Calculations on Ta₂V₃Si (P6₃/mmc, #194) with PBE yield a cell length a of 4.950 Å, a unit-cell edge length c of 8.382 Å, a mass density of 10.14 g cm⁻³, a mean nearest-neighbour distance of 2.602 Å and a smallest interatomic separation of 2.415 Å.